First-principles data

Crystal, Symmetry, Functional, Result, experimental value
akimotoite (MgO₃Si), -, HSE06 hybrid DFT, calculated min. direct gap 8.261 eV, "MgO3Si (enstatite, Pbca): band gap 8.8 eV (300 K, normal-incidence specular reflectance)"
orthorhombic CN₃Nb₂Ta₂, "Pmm2, No. 25", r2SCAN meta-GGA, average volume per atom 11.0 Å3/atom, -